Relaxed structures from a DFT study of V on Si's site at the Si core of the basal 90° Shockley partial in SiC (P63mc)

They can include metastable forms and reference structures, such as a clean host or a free molecule. Learned potentials proposed many of the starting structures, and made any amorphous part.

The defect in the dipole's cell (C448Si447V, net moment 1 μB), relaxed in r2SCAN:
896
Lattice="19.5304 -20.1947 -1.4829 17.7455 20.1947 1.5496 0 0 12.3107" pbc="T T T"
C 7.011 -2.978 -0.085
Si 5.333 -2.253 -0.105
C 19.103 -17.969 -0.037
Si 20.901 -17.345 -0.037
C 20.984 -15.45 -0.012
C 15.69 -15.425 -0.016
Si 17.463 -14.801 -0.01
Si 22.776 -14.826 -0.005
C 17.5 -12.908 0.013
C 22.815 -12.921 0.022
Si 15.738 -12.276 0.014
Si 21.042 -12.286 0.02
Si 26.388 -12.314 0.045
C 10.432 -10.415 0.026
C 15.738 -10.397 0.034
C 21.052 -10.391 0.04
Si 13.965 -9.779 0.034
Si 19.273 -9.76 0.041
Si 24.618 -9.747 0.049
C 8.65 -7.951 0.005
Si 10.422 -7.356 0.038
C 31.811 -5.316 0.025
Si 6.935 -4.852 -0.033
Si 28.179 -4.575 0.036
C 33.735 -2.811 -0.01
C 28.169 -2.601 0.001
Si 31.967 -2.149 -0.025
C 26.398 -10.396 0.052
C 13.943 -7.9 0.052
C 19.25 -7.864 0.061
C 24.615 -7.83 0.065
C 29.97 -7.824 0.051
Si 15.697 -7.259 0.061
Si 21.022 -7.231 0.067
Si 26.398 -7.177 0.066
C 10.413 -5.507 0.062
C 15.645 -5.375 0.086
C 20.968 -5.339 0.089
C 26.383 -5.256 0.081
Si 12.14 -4.819 0.085
Si 17.393 -4.728 0.092
Si 22.737 -4.693 0.096
C 12.084 -2.933 0.133
C 17.278 -2.835 0.117
C 22.62 -2.8 0.127
Si 15.482 -2.219 0.126
Si 20.793 -2.188 0.121
Si 26.225 -2.076 0.133
C 20.576 -0.305 0.141
Si 18.769 0.321 0.131
Si 10.321 -2.406 0.156
C 15.255 -0.334 0.153
Si 13.428 0.278 0.198
Si 24.047 0.368 0.197
C 25.841 -0.221 0.302
C 9.897 -0.573 0.452
C 8.31 -0.558 1.1
C 29.621 -0.195 1.302
C 4.436 -2.874 1.446
Si 7.89 -2.391 1.441
Si 2.713 -2.211 1.447
C 2.931 -0.316 1.409
Si 4.759 0.294 1.363
Si 31.412 0.386 1.423
C 4.938 2.185 1.428
Si 6.778 2.769 1.437
Si 18.245 -17.332 1.504
C 23.657 -15.471 1.53
C 18.329 -15.441 1.526
Si 14.834 -14.777 1.527
Si 20.111 -14.812 1.531
C 14.858 -12.894 1.549
Si 7.768 -7.349 1.538
C 7.78 -5.494 1.521
C 30.998 -2.758 1.528
Si 34.669 -2.184 1.522
Si 29.208 -2.05 1.499
C 34.88 -0.29 1.486
Si 36.683 0.335 1.497
C 31.587 2.275 1.497
Si 33.361 2.882 1.51
Si 28.167 3.02 1.525
C 6.82 4.677 1.493
C 28.18 4.868 1.541
Si 29.949 5.451 1.539
C 12.202 9.778 1.549
Si 10.426 10.439 1.543
Si 15.772 10.408 1.549
C 15.797 12.31 1.528
C 21.1 12.285 1.529
Si 17.582 12.933 1.524
Si 22.872 12.888 1.533
Si 12.239 12.976 1.526
C 17.643 14.826 1.502
C 22.908 14.765 1.51
Si 14.097 15.486 1.5
Si 19.433 15.455 1.497
C 19.554 17.352 1.466
Si 17.81 17.998 1.467
C 20.152 -12.913 1.554
C 25.488 -12.945 1.577
Si 13.093 -12.272 1.551
Si 18.384 -12.283 1.555
Si 23.712 -12.295 1.567
C 13.09 -10.406 1.568
C 18.389 -10.394 1.576
C 23.725 -10.389 1.584
Si 11.316 -9.806 1.567
Si 16.615 -9.765 1.577
Si 21.942 -9.755 1.583
Si 27.29 -9.746 1.594
C 11.304 -7.945 1.577
C 16.589 -7.875 1.597
C 21.928 -7.851 1.602
C 27.295 -7.818 1.601
Si 13.055 -7.298 1.593
Si 18.352 -7.243 1.603
Si 23.706 -7.21 1.607
Si 29.078 -7.17 1.589
C 13.02 -5.424 1.62
C 18.295 -5.355 1.626
C 23.665 -5.311 1.628
C 29.091 -5.235 1.576
Si 9.543 -4.917 1.602
Si 14.753 -4.752 1.63
Si 20.054 -4.714 1.632
Si 30.923 -4.659 1.562
Si 25.445 -4.646 1.631
C 10.51 2.085 1.648
C 21.25 2.227 1.648
C 26.431 2.389 1.639
Si 12.304 2.769 1.647
Si 17.701 2.836 1.641
Si 22.987 2.876 1.647
C 12.236 4.672 1.604
C 17.614 4.725 1.612
C 22.922 4.76 1.613
Si 8.626 5.288 1.561
Si 14.019 5.331 1.604
Si 19.379 5.363 1.609
Si 24.664 5.431 1.598
C 8.635 7.22 1.555
C 13.989 7.239 1.578
C 19.337 7.256 1.586
C 24.644 7.301 1.58
C 29.955 7.32 1.559
Si 12.202 7.865 1.569
Si 17.556 7.879 1.579
Si 22.869 7.895 1.581
Si 28.181 7.921 1.564
C 17.546 9.77 1.555
C 22.858 9.767 1.565
Si 21.09 10.398 1.555
Si 26.401 10.381 1.568
C 9.558 -3.086 1.666
C 14.652 -2.859 1.662
C 19.934 -2.822 1.657
C 25.351 -2.746 1.669
Si 12.868 -2.26 1.682
Si 18.126 -2.202 1.657
Si 23.486 -2.158 1.67
C 17.92 -0.317 1.671
C 23.219 -0.28 1.722
Si 16.106 0.308 1.683
Si 21.418 0.337 1.684
C 15.938 2.201 1.651
C 12.578 -0.377 1.764
Si 10.706 0.186 1.891
Si 26.624 0.543 1.884
Si 7.492 0.208 2.747
Si 28.833 0.548 2.805
C 5.62 -0.358 2.874
C 19.103 -17.969 3.041
Si 20.901 -17.345 3.041
Si 6.935 -4.852 3.044
C 7.011 -2.978 2.993
Si 5.333 -2.252 2.973
C 32.237 -0.263 2.976
Si 2.073 0.322 2.957
Si 34.036 0.35 3.02
C 7.685 2.106 2.967
C 2.241 2.214 2.98
C 34.206 2.24 3.046
C 29.009 2.394 3.042
Si 4.056 2.827 2.975
Si 30.768 2.943 3.044
Si 5.93 5.333 3.033
C 14.973 14.842 3.042
C 20.288 14.811 3.04
Si 22.07 15.424 3.039
Si 16.776 15.468 3.036
C 16.894 17.365 3.011
C 20.984 -15.451 3.066
C 15.69 -15.424 3.062
Si 17.463 -14.801 3.068
Si 22.776 -14.826 3.073
C 17.5 -12.908 3.09
C 22.815 -12.921 3.1
Si 15.737 -12.276 3.092
Si 21.042 -12.286 3.098
Si 26.388 -12.314 3.123
C 10.433 -10.416 3.102
C 15.737 -10.397 3.111
C 21.052 -10.391 3.118
C 26.398 -10.396 3.129
Si 13.965 -9.779 3.112
Si 19.273 -9.76 3.119
Si 24.619 -9.747 3.127
C 8.651 -7.951 3.082
C 13.942 -7.9 3.13
C 19.251 -7.864 3.139
C 24.615 -7.83 3.143
C 29.971 -7.824 3.128
Si 10.422 -7.356 3.115
Si 15.697 -7.259 3.139
Si 21.022 -7.231 3.145
Si 26.398 -7.177 3.144
C 10.414 -5.507 3.139
C 31.811 -5.316 3.103
Si 28.179 -4.575 3.113
C 33.735 -2.811 3.067
C 28.169 -2.601 3.078
Si 31.967 -2.149 3.053
Si 9.544 2.693 3.139
C 9.527 4.627 3.118
C 14.935 4.71 3.149
C 25.546 4.831 3.137
C 30.813 4.816 3.072
Si 11.32 5.297 3.133
Si 16.708 5.353 3.145
Si 22.03 5.381 3.147
Si 27.301 5.466 3.091
C 11.309 7.221 3.11
C 16.668 7.251 3.12
C 21.995 7.268 3.124
C 27.296 7.326 3.101
Si 9.53 7.866 3.094
Si 14.882 7.873 3.114
Si 20.218 7.884 3.118
Si 25.521 7.912 3.114
C 9.535 9.789 3.083
C 14.874 9.772 3.089
C 20.205 9.768 3.086
C 25.514 9.773 3.107
Si 13.1 10.417 3.084
Si 18.434 10.405 3.088
Si 23.741 10.386 3.099
C 13.123 12.329 3.067
C 18.455 12.301 3.066
C 23.741 12.26 3.077
Si 14.916 12.946 3.062
Si 20.232 12.922 3.061
C 15.645 -5.375 3.164
C 20.968 -5.339 3.167
C 26.383 -5.256 3.159
Si 12.14 -4.819 3.163
Si 17.392 -4.728 3.17
Si 22.737 -4.693 3.174
C 12.085 -2.934 3.21
C 17.277 -2.835 3.194
C 22.62 -2.8 3.204
Si 10.322 -2.406 3.234
Si 15.482 -2.219 3.203
Si 20.793 -2.188 3.199
Si 26.225 -2.076 3.21
C 15.255 -0.334 3.231
C 20.576 -0.305 3.218
Si 18.769 0.322 3.208
C 13.245 2.171 3.199
C 18.605 2.214 3.185
C 23.867 2.259 3.192
Si 15.019 2.818 3.184
Si 20.357 2.85 3.181
Si 25.57 2.969 3.176
C 20.276 4.736 3.153
Si 13.428 0.279 3.276
Si 24.047 0.368 3.275
C 25.841 -0.221 3.38
C 9.897 -0.573 3.529
C 8.31 -0.557 4.177
C 29.621 -0.195 4.379
Si 4.759 0.294 4.441
C 4.437 -2.873 4.523
Si 7.891 -2.39 4.519
Si 2.713 -2.212 4.525
C 2.931 -0.317 4.487
Si 31.412 0.386 4.501
C 4.938 2.185 4.506
Si 6.778 2.768 4.515
C 19.553 17.354 4.542
Si 17.809 17.998 4.544
C 18.006 19.893 4.518
Si 18.245 -17.332 4.582
C 23.657 -15.471 4.608
C 18.329 -15.441 4.603
Si 14.834 -14.777 4.605
Si 20.11 -14.812 4.608
C 14.858 -12.894 4.627
C 20.151 -12.913 4.632
Si 13.093 -12.272 4.629
Si 18.383 -12.283 4.633
Si 23.712 -12.295 4.644
C 13.09 -10.406 4.646
Si 11.315 -9.807 4.645
Si 7.771 -7.349 4.615
C 7.781 -5.493 4.598
Si 30.923 -4.659 4.639
C 30.999 -2.758 4.605
Si 34.669 -2.184 4.6
Si 29.208 -2.05 4.577
C 34.88 -0.291 4.564
Si 36.683 0.334 4.575
C 31.587 2.275 4.574
Si 33.361 2.882 4.587
Si 28.167 3.02 4.603
C 6.82 4.677 4.571
C 28.18 4.868 4.619
Si 8.626 5.288 4.638
Si 29.949 5.45 4.616
C 8.635 7.22 4.632
C 29.956 7.32 4.637
Si 12.203 7.865 4.647
Si 28.182 7.921 4.641
C 12.204 9.779 4.627
C 17.534 9.772 4.624
C 22.857 9.768 4.64
Si 10.427 10.439 4.621
Si 15.766 10.409 4.622
Si 21.088 10.401 4.615
Si 26.402 10.38 4.643
C 15.794 12.311 4.604
C 21.098 12.288 4.601
Si 17.578 12.935 4.598
Si 22.872 12.889 4.609
Si 12.24 12.976 4.604
C 17.641 14.828 4.578
C 22.909 14.765 4.587
Si 14.098 15.486 4.578
Si 19.432 15.459 4.571
C 25.488 -12.945 4.654
C 18.389 -10.394 4.653
C 23.725 -10.389 4.661
Si 16.614 -9.765 4.654
Si 21.942 -9.755 4.661
Si 27.29 -9.746 4.672
C 11.303 -7.945 4.655
C 16.589 -7.875 4.675
C 21.928 -7.851 4.68
C 27.295 -7.818 4.679
Si 13.055 -7.298 4.671
Si 18.352 -7.243 4.681
Si 23.706 -7.21 4.685
Si 29.078 -7.17 4.667
C 13.02 -5.424 4.698
C 18.295 -5.355 4.704
C 23.665 -5.311 4.706
C 29.092 -5.235 4.654
Si 9.544 -4.916 4.679
Si 14.753 -4.752 4.707
Si 20.054 -4.714 4.71
Si 25.445 -4.646 4.709
C 9.559 -3.086 4.744
C 14.652 -2.859 4.74
C 19.934 -2.822 4.734
C 25.351 -2.746 4.747
Si 18.126 -2.202 4.735
Si 23.486 -2.157 4.748
C 17.92 -0.317 4.749
C 10.51 2.086 4.726
C 15.938 2.201 4.729
C 21.249 2.228 4.725
C 26.431 2.388 4.716
Si 12.304 2.769 4.725
Si 17.7 2.836 4.719
Si 22.987 2.875 4.724
C 12.236 4.673 4.682
C 17.614 4.725 4.69
C 22.922 4.759 4.69
Si 14.02 5.332 4.681
Si 19.378 5.362 4.685
Si 24.664 5.43 4.675
C 13.99 7.24 4.656
C 19.336 7.254 4.659
C 24.643 7.301 4.658
Si 17.555 7.881 4.655
Si 22.869 7.895 4.659
Si 12.868 -2.26 4.759
C 12.578 -0.377 4.841
C 23.219 -0.28 4.8
Si 16.106 0.308 4.761
Si 21.418 0.337 4.761
Si 10.706 0.186 4.969
Si 26.624 0.543 4.961
Si 7.492 0.208 5.825
Si 28.833 0.548 5.883
C 5.62 -0.358 5.952
Si 2.073 0.322 6.034
C 7.685 2.106 6.044
C 19.103 -17.969 6.118
Si 20.901 -17.345 6.118
C 20.984 -15.451 6.143
C 15.69 -15.424 6.14
Si 17.463 -14.801 6.145
Si 6.939 -4.848 6.122
C 7.013 -2.975 6.07
C 33.735 -2.811 6.145
Si 5.334 -2.252 6.05
Si 31.967 -2.149 6.13
C 32.237 -0.263 6.053
Si 34.036 0.35 6.097
C 2.241 2.214 6.058
C 34.206 2.24 6.124
C 29.009 2.394 6.12
Si 4.056 2.827 6.053
Si 30.768 2.943 6.121
C 30.813 4.816 6.149
Si 5.93 5.333 6.111
C 20.165 9.761 6.106
C 13.124 12.329 6.146
C 18.449 12.304 6.139
Si 14.917 12.946 6.141
Si 20.226 12.931 6.128
C 14.974 14.842 6.12
C 20.285 14.819 6.113
Si 22.07 15.425 6.116
Si 16.777 15.467 6.115
C 16.895 17.364 6.089
Si 22.776 -14.826 6.15
C 17.5 -12.908 6.168
C 22.815 -12.921 6.177
Si 15.737 -12.276 6.169
Si 21.042 -12.286 6.176
Si 26.388 -12.314 6.201
C 10.432 -10.416 6.181
C 15.737 -10.397 6.189
C 21.052 -10.391 6.195
C 26.398 -10.396 6.207
Si 13.964 -9.779 6.189
Si 19.273 -9.76 6.196
Si 24.619 -9.747 6.205
C 8.649 -7.951 6.161
C 13.942 -7.9 6.207
C 19.25 -7.864 6.217
C 24.615 -7.83 6.22
C 29.971 -7.824 6.206
Si 10.422 -7.356 6.194
Si 15.697 -7.259 6.217
Si 21.022 -7.231 6.222
Si 26.398 -7.177 6.222
C 10.413 -5.507 6.217
C 15.645 -5.375 6.242
C 20.968 -5.339 6.244
C 26.383 -5.256 6.236
C 31.812 -5.316 6.181
Si 12.14 -4.819 6.24
Si 17.392 -4.728 6.247
Si 28.179 -4.575 6.191
C 28.169 -2.601 6.156
Si 9.544 2.693 6.216
C 9.527 4.627 6.196
C 14.935 4.71 6.227
C 20.275 4.735 6.23
C 25.547 4.828 6.213
Si 11.32 5.297 6.211
Si 16.709 5.353 6.223
Si 22.031 5.379 6.224
Si 27.302 5.465 6.169
C 11.31 7.221 6.188
C 16.67 7.252 6.198
C 21.996 7.266 6.201
C 27.298 7.325 6.178
Si 9.53 7.866 6.172
Si 14.883 7.873 6.192
Si 20.218 7.88 6.196
Si 25.523 7.91 6.192
C 9.535 9.789 6.16
C 14.879 9.773 6.169
C 25.519 9.772 6.183
Si 13.102 10.417 6.163
Si 18.418 10.408 6.158
Si 23.744 10.386 6.175
C 23.744 12.259 6.153
Si 22.737 -4.693 6.251
C 12.085 -2.934 6.288
C 17.277 -2.835 6.272
C 22.62 -2.8 6.282
Si 10.321 -2.406 6.311
Si 15.482 -2.219 6.281
Si 20.793 -2.188 6.276
Si 26.225 -2.076 6.288
C 15.255 -0.334 6.309
C 20.576 -0.305 6.296
Si 18.769 0.322 6.286
C 13.245 2.171 6.277
C 18.605 2.214 6.262
C 23.867 2.258 6.269
Si 15.019 2.818 6.262
Si 20.357 2.849 6.259
Si 25.571 2.967 6.253
Si 13.428 0.279 6.354
Si 24.047 0.368 6.352
C 25.841 -0.221 6.457
C 9.897 -0.572 6.607
C 8.31 -0.557 7.256
C 29.621 -0.195 7.457
Si 4.759 0.294 7.519
C 4.437 -2.873 7.601
Si 7.891 -2.389 7.597
Si 2.713 -2.212 7.604
C 2.931 -0.317 7.565
C 34.88 -0.291 7.641
Si 31.412 0.386 7.578
C 4.938 2.185 7.583
Si 6.778 2.768 7.593
C 6.82 4.677 7.649
C 19.554 17.352 7.622
Si 17.81 17.997 7.622
C 18.006 19.893 7.596
Si 18.245 -17.332 7.66
C 23.657 -15.471 7.685
C 18.329 -15.441 7.681
Si 14.834 -14.777 7.682
Si 20.11 -14.812 7.686
C 14.858 -12.894 7.705
C 20.151 -12.913 7.71
C 25.488 -12.945 7.732
Si 13.093 -12.272 7.707
Si 18.384 -12.283 7.711
Si 23.712 -12.295 7.722
C 13.09 -10.406 7.724
C 18.389 -10.394 7.731
C 23.725 -10.389 7.739
Si 11.316 -9.807 7.723
Si 16.614 -9.765 7.732
Si 21.942 -9.755 7.739
Si 27.29 -9.746 7.749
C 11.303 -7.945 7.733
Si 7.769 -7.348 7.694
Si 13.055 -7.298 7.748
Si 29.078 -7.17 7.744
C 7.782 -5.492 7.676
C 29.092 -5.235 7.731
Si 30.923 -4.659 7.717
C 30.998 -2.758 7.683
Si 34.669 -2.184 7.678
Si 29.208 -2.05 7.654
Si 36.683 0.334 7.653
C 31.587 2.275 7.652
Si 33.361 2.882 7.665
Si 28.167 3.02 7.68
C 28.18 4.868 7.697
Si 8.626 5.288 7.716
Si 29.949 5.45 7.694
C 8.636 7.22 7.71
C 13.991 7.24 7.734
C 19.338 7.255 7.74
C 24.653 7.289 7.736
C 29.956 7.319 7.715
Si 12.203 7.865 7.725
Si 17.558 7.88 7.734
Si 22.878 7.876 7.738
Si 28.182 7.92 7.719
C 22.928 9.737 7.734
C 12.204 9.779 7.705
C 17.547 9.772 7.711
Si 10.428 10.439 7.698
Si 15.772 10.408 7.706
V 21.084 10.396 7.714
Si 26.401 10.38 7.724
C 15.797 12.31 7.683
C 21.095 12.357 7.674
Si 17.581 12.933 7.679
Si 22.879 12.894 7.681
Si 12.24 12.975 7.682
C 17.643 14.825 7.658
C 22.915 14.772 7.665
Si 14.098 15.486 7.656
Si 19.434 15.455 7.653
C 16.589 -7.875 7.752
C 21.928 -7.851 7.758
C 27.295 -7.818 7.757
Si 18.352 -7.243 7.759
Si 23.706 -7.21 7.763
C 13.02 -5.424 7.775
C 18.295 -5.355 7.782
C 23.665 -5.31 7.784
Si 9.544 -4.916 7.757
Si 14.753 -4.752 7.785
Si 20.054 -4.714 7.788
Si 25.445 -4.645 7.786
C 9.559 -3.085 7.822
C 14.652 -2.86 7.818
C 19.934 -2.822 7.812
C 25.351 -2.746 7.824
Si 12.868 -2.26 7.837
Si 18.126 -2.202 7.812
Si 23.486 -2.158 7.825
C 17.92 -0.317 7.826
Si 16.106 0.308 7.838
Si 21.418 0.337 7.839
C 10.51 2.086 7.803
C 15.938 2.201 7.806
C 21.249 2.228 7.803
C 26.431 2.388 7.795
Si 12.304 2.769 7.803
Si 17.7 2.836 7.797
Si 22.987 2.874 7.802
C 12.236 4.673 7.759
C 17.614 4.725 7.767
C 22.922 4.758 7.767
Si 14.02 5.332 7.759
Si 19.378 5.362 7.764
Si 24.668 5.423 7.754
C 12.578 -0.377 7.919
C 23.219 -0.28 7.877
Si 10.706 0.186 8.047
Si 26.624 0.543 8.039
Si 7.492 0.208 8.902
C 5.62 -0.359 9.03
Si 28.833 0.548 8.961
C 7.011 -2.978 9.148
Si 5.333 -2.252 9.128
C 32.237 -0.263 9.131
Si 2.073 0.322 9.112
C 7.685 2.106 9.122
C 2.241 2.214 9.135
Si 4.056 2.827 9.13
C 19.103 -17.969 9.196
Si 20.901 -17.345 9.196
C 20.984 -15.45 9.221
C 15.69 -15.424 9.217
Si 17.463 -14.801 9.223
Si 22.776 -14.826 9.228
C 17.5 -12.908 9.245
Si 15.737 -12.276 9.247
C 8.65 -7.951 9.239
Si 6.935 -4.851 9.2
C 33.735 -2.811 9.223
C 28.169 -2.601 9.234
Si 31.967 -2.149 9.208
Si 34.036 0.35 9.175
C 34.206 2.24 9.201
C 29.009 2.394 9.197
Si 30.768 2.943 9.199
C 30.813 4.816 9.227
Si 5.93 5.333 9.189
Si 27.302 5.465 9.247
Si 9.53 7.866 9.249
C 9.535 9.789 9.238
C 14.879 9.772 9.248
Si 13.102 10.417 9.241
C 13.125 12.329 9.224
C 18.453 12.299 9.224
C 23.741 12.263 9.232
Si 14.918 12.945 9.219
Si 20.225 12.925 9.222
C 14.975 14.842 9.198
C 20.286 14.816 9.202
Si 22.07 15.424 9.195
Si 16.778 15.466 9.193
C 16.895 17.364 9.167
C 22.815 -12.921 9.255
Si 21.042 -12.286 9.253
Si 26.388 -12.314 9.278
C 10.436 -10.416 9.261
C 15.737 -10.397 9.266
C 21.052 -10.391 9.273
C 26.398 -10.396 9.284
Si 13.965 -9.779 9.267
Si 19.273 -9.76 9.274
Si 24.618 -9.747 9.282
C 13.942 -7.9 9.285
C 19.25 -7.864 9.294
C 24.615 -7.83 9.298
C 29.971 -7.824 9.284
Si 10.422 -7.356 9.271
Si 15.697 -7.259 9.294
Si 21.022 -7.231 9.3
Si 26.398 -7.177 9.299
C 10.414 -5.507 9.295
C 15.645 -5.375 9.319
C 20.968 -5.339 9.322
C 26.383 -5.256 9.314
C 31.811 -5.316 9.258
Si 12.14 -4.818 9.318
Si 17.392 -4.728 9.325
Si 22.737 -4.693 9.329
Si 28.179 -4.575 9.269
C 17.277 -2.835 9.349
C 18.605 2.213 9.34
C 23.867 2.258 9.348
Si 9.544 2.693 9.294
Si 15.019 2.818 9.34
Si 20.357 2.848 9.337
Si 25.571 2.967 9.333
C 9.527 4.627 9.273
C 14.935 4.71 9.305
C 20.275 4.734 9.309
C 25.548 4.828 9.295
Si 11.32 5.297 9.288
Si 16.709 5.352 9.301
Si 22.032 5.376 9.305
C 11.309 7.221 9.265
C 16.671 7.251 9.276
C 21.997 7.26 9.282
C 27.299 7.325 9.257
Si 14.884 7.873 9.27
Si 20.215 7.863 9.286
Si 25.524 7.911 9.271
C 20.18 9.73 9.324
C 25.527 9.772 9.272
Si 18.432 10.402 9.251
Si 23.756 10.389 9.268
C 12.085 -2.933 9.366
C 22.62 -2.8 9.36
Si 10.322 -2.406 9.389
Si 15.482 -2.219 9.359
Si 20.793 -2.188 9.354
Si 26.225 -2.076 9.366
C 15.255 -0.334 9.386
C 20.576 -0.305 9.373
Si 13.428 0.278 9.431
Si 18.769 0.321 9.364
Si 24.047 0.368 9.43
C 13.245 2.171 9.355
C 25.841 -0.221 9.535
C 9.897 -0.573 9.685
C 8.31 -0.557 10.333
C 29.621 -0.195 10.535
C 2.931 -0.316 10.642
Si 4.759 0.294 10.597
Si 18.245 -17.332 10.737
C 4.436 -2.874 10.679
Si 7.89 -2.391 10.674
Si 2.713 -2.211 10.681
Si 29.208 -2.051 10.732
C 34.88 -0.291 10.719
Si 36.683 0.335 10.731
Si 31.411 0.386 10.656
C 4.938 2.185 10.661
C 31.587 2.275 10.73
Si 6.778 2.769 10.67
Si 33.361 2.882 10.743
C 6.82 4.677 10.726
C 17.643 14.826 10.736
C 22.909 14.765 10.743
Si 14.098 15.486 10.733
Si 19.433 15.457 10.733
C 19.553 17.353 10.701
Si 17.81 17.998 10.7
C 18.006 19.893 10.674
C 23.657 -15.47 10.763
C 18.329 -15.441 10.758
Si 14.834 -14.777 10.76
Si 20.111 -14.812 10.764
C 14.858 -12.894 10.783
C 20.152 -12.913 10.787
C 25.488 -12.945 10.809
Si 13.093 -12.272 10.785
Si 18.384 -12.283 10.788
Si 23.712 -12.295 10.8
C 13.091 -10.406 10.802
C 18.389 -10.394 10.808
C 23.725 -10.389 10.817
Si 11.318 -9.806 10.801
Si 16.615 -9.765 10.81
Si 21.942 -9.755 10.816
Si 27.29 -9.746 10.827
C 11.304 -7.945 10.811
C 16.589 -7.875 10.83
C 21.928 -7.851 10.835
C 27.295 -7.818 10.834
Si 7.768 -7.349 10.771
Si 13.055 -7.298 10.826
Si 18.352 -7.243 10.836
Si 23.706 -7.21 10.84
Si 29.078 -7.17 10.822
C 7.78 -5.494 10.754
C 29.091 -5.235 10.809
Si 9.543 -4.916 10.835
Si 30.923 -4.659 10.794
C 30.998 -2.758 10.761
Si 34.669 -2.184 10.755
Si 28.167 3.02 10.759
C 12.236 4.672 10.837
C 17.612 4.721 10.846
C 22.922 4.757 10.847
C 28.18 4.868 10.775
Si 8.626 5.288 10.794
Si 14.02 5.331 10.837
Si 19.377 5.355 10.846
Si 24.664 5.429 10.831
Si 29.95 5.45 10.772
C 8.635 7.22 10.788
C 13.99 7.239 10.812
C 19.334 7.242 10.827
C 24.644 7.3 10.813
C 29.956 7.319 10.793
Si 12.203 7.865 10.802
Si 17.557 7.876 10.814
Si 22.87 7.894 10.815
Si 28.183 7.921 10.798
C 12.204 9.779 10.783
C 17.542 9.769 10.793
C 22.861 9.767 10.802
Si 10.428 10.439 10.776
Si 15.771 10.407 10.784
Si 21.09 10.398 10.806
Si 26.407 10.381 10.805
C 15.797 12.31 10.762
C 21.098 12.286 10.764
Si 17.581 12.932 10.759
Si 22.872 12.888 10.766
Si 12.24 12.975 10.76
C 13.02 -5.424 10.853
C 18.295 -5.355 10.859
C 23.665 -5.311 10.861
Si 14.753 -4.752 10.863
Si 20.054 -4.714 10.865
Si 25.445 -4.645 10.864
C 9.558 -3.086 10.899
C 14.652 -2.859 10.895
C 19.934 -2.822 10.89
C 25.351 -2.746 10.902
Si 12.868 -2.26 10.915
Si 18.126 -2.202 10.89
Si 23.486 -2.158 10.903
C 17.92 -0.317 10.904
Si 16.106 0.308 10.916
Si 21.418 0.337 10.917
C 10.51 2.086 10.881
C 15.937 2.2 10.884
C 21.249 2.227 10.881
C 26.431 2.388 10.873
Si 12.304 2.769 10.88
Si 17.699 2.834 10.874
Si 22.987 2.874 10.881
C 12.578 -0.377 10.997
C 23.219 -0.28 10.955
Si 10.706 0.186 11.124
Si 26.624 0.543 11.117
Si 7.492 0.207 11.98
Si 28.833 0.548 12.039
C 5.62 -0.359 12.107
C 32.237 -0.262 12.209
Si 2.073 0.323 12.189
C 7.685 2.106 12.2
C 2.241 2.214 12.213
Si 4.056 2.827 12.208
C 16.894 17.364 12.245
Si 34.036 0.35 12.253
C 34.206 2.24 12.279
C 29.009 2.394 12.275
Si 30.768 2.943 12.277
C 30.813 4.816 12.305
Si 5.93 5.333 12.266
Si 27.301 5.466 12.325
C 11.309 7.22 12.343
C 27.297 7.326 12.334
Si 9.53 7.866 12.327
Si 14.882 7.872 12.348
Si 25.521 7.913 12.348
C 9.535 9.789 12.315
C 14.877 9.772 12.326
C 20.207 9.766 12.343
C 25.515 9.773 12.342
Si 13.101 10.417 12.319
Si 18.437 10.403 12.325
Si 23.742 10.386 12.336
C 13.124 12.329 12.301
C 18.457 12.3 12.3
C 23.74 12.26 12.311
Si 14.917 12.945 12.297
Si 20.233 12.921 12.298
C 14.974 14.842 12.276
C 20.288 14.81 12.275
Si 22.07 15.424 12.272
Si 16.777 15.467 12.271
C 13.245 2.17 12.432
C 18.605 2.213 12.418
C 23.867 2.259 12.426
Si 9.544 2.693 12.372
Si 15.019 2.817 12.417
Si 20.357 2.848 12.416
Si 25.57 2.969 12.41
C 9.527 4.627 12.351
C 14.934 4.709 12.382
C 20.276 4.733 12.388
C 25.546 4.831 12.371
Si 11.32 5.297 12.366
Si 16.708 5.351 12.379
Si 22.031 5.38 12.38
C 16.668 7.25 12.355
C 21.996 7.266 12.357
Si 20.219 7.881 12.355
C 18.007 19.893 13.751
